| Crystal | Space group | Case | Theory | Remark | Result |
|---|---|---|---|---|---|
| LaRu2RhB2 | Cmmm | - | Meep, on r2SCAN | - | polarization extinction ratio (PER) of the wire grid at 365 nm 36.3 dB; transmission of the wire grid at 365 nm 64 % |
| Y3O | R-3c | - | Meep, on r2SCAN | - | polarization extinction ratio (PER) of the wire grid at 365 nm 17.1 dB; transmission of the wire grid at 365 nm 62 % |
| Sr2LaN2 | R-3m | - | Meep, on r2SCAN | - | polarization extinction ratio (PER) of the wire grid at 365 nm 11.5 dB; transmission of the wire grid at 365 nm 68 % |
| WMo6 | R-3m | - | Meep, on r2SCAN+D4 | - | polarization extinction ratio (PER) of the wire grid at 365 nm 40.8 dB; transmission of the wire grid at 365 nm 64 % |
| Sr4Hf2Ta9Fe10Sb11S4 | I-4m2 | gap: HSE06, wavelength: 365, period: 100, width: 30, height: 150 | Meep, on r2SCAN | - | polarization extinction ratio (PER) of the wire grid at 365 nm 33.2 dB; transmission of the wire grid at 365 nm 64 % |
| half-Heusler HfCoBi | F-43m | gap: HSE06, wavelength: 365, period: 100, width: 30, height: 150 | an index that was given by hand | with an index that was given by hand | polarization extinction ratio (PER) of the wire grid at 365 nm 60.7 dB; transmission of the wire grid at 365 nm 58 %; film refractive index at 365 nm 3.97; film k at 365 nm 2.39 |
| ZnIr2Te4 | Fd-3m | - | Meep, on r2SCAN+rVV10 with the gap of HSE06 | - | polarization extinction ratio (PER) of the wire grid at 365 nm 38.8 dB; transmission of the wire grid at 365 nm 62 % |
| Ti2NbFe2NiAs3 | I-4m2 | - | Meep, on r2SCAN with the gap of HSE06 | - | polarization extinction ratio (PER) of the wire grid at 365 nm 49.0 dB; transmission of the wire grid at 365 nm 59 % |
| pyrite-type RuTe2 | - | - | Meep, on r2SCAN with the gap of HSE06 | - | polarization extinction ratio (PER) of the wire grid at 365 nm 51.3 dB; transmission of the wire grid at 365 nm 53 % |
| CaGe3Si4 | P-3m1 | - | Meep, on r2SCAN with the gap of HSE06 | - | polarization extinction ratio (PER) of the wire grid at 365 nm 48.7 dB; transmission of the wire grid at 365 nm 53 % |
| W4Re3CN2 | P-6m2 | - | Meep, on r2SCAN | - | polarization extinction ratio (PER) of the wire grid at 365 nm 62.6 dB |
| MnCoSi4 | Cmce | - | Meep, on r2SCAN with the gap of HSE06 | - | polarization extinction ratio (PER) of the wire grid at 365 nm 48.9 dB; transmission of the wire grid at 365 nm 59 % |
| FeRh15O24 | Pc | - | Meep, on r2SCAN+U with the gap of HSE06 | - | polarization extinction ratio (PER) of the wire grid at 365 nm 41.0 dB; transmission of the wire grid at 365 nm 58 % |
| Mn6Al5Si6 | Pmm2 | - | Meep, on r2SCAN+rVV10 | - | polarization extinction ratio (PER) of the wire grid at 365 nm 50.8 dB; transmission of the wire grid at 365 nm 58 % |
| Li16Cu3Ag4AuSb8 | P-4m2 | - | Meep, on r2SCAN+rVV10 with the gap of HSE06 | - | polarization extinction ratio (PER) of the wire grid at 365 nm 54.2 dB; transmission of the wire grid at 365 nm 58 % |
| LaRu2IrB2 | Cmmm | - | Meep, on r2SCAN | - | polarization extinction ratio (PER) of the wire grid at 365 nm 39.4 dB; transmission of the wire grid at 365 nm 63 % |
| CuGeSi3 | P-3m1 | gap: HSE06, wavelength: 365, period: 100, width: 30, height: 150 | Meep, on r2SCAN | - | polarization extinction ratio (PER) of the wire grid at 365 nm 45.1 dB; transmission of the wire grid at 365 nm 54 % |
| Li2AgSb | F-43m | - | Meep, on r2SCAN+rVV10 with the gap of HSE06 | - | polarization extinction ratio (PER) of the wire grid at 365 nm 52.0 dB; transmission of the wire grid at 365 nm 56 % |
| MoGeSi | P4/nmm | - | Meep, on r2SCAN | - | polarization extinction ratio (PER) of the wire grid at 365 nm 48.7 dB; transmission of the wire grid at 365 nm 58 % |
| ZrRuRhAl | P4/nmm | - | Meep, on r2SCAN | - | polarization extinction ratio (PER) of the wire grid at 365 nm 54.9 dB; transmission of the wire grid at 365 nm 56 % |
| Ta2WCN2 | P3m1 | - | Meep, on r2SCAN | - | polarization extinction ratio (PER) of the wire grid at 365 nm 40.2 dB; transmission of the wire grid at 365 nm 59 % |
| NbNi2Zn | Fm-3m | - | Meep, on r2SCAN | - | polarization extinction ratio (PER) of the wire grid at 365 nm 42.8 dB; transmission of the wire grid at 365 nm 63 % |
| TlPb2LaSnSe4S | R3m | gap: HSE06, wavelength: 365, period: 100, width: 30, height: 150 | an index that was given by hand | a lower bound, with an index that was given by hand | polarization extinction ratio (PER) of the wire grid at 365 nm 67.6 dB |
| ScTaRu2 | Fm-3m | - | Meep, on r2SCAN | - | polarization extinction ratio (PER) of the wire grid at 365 nm 46.9 dB; transmission of the wire grid at 365 nm 61 % |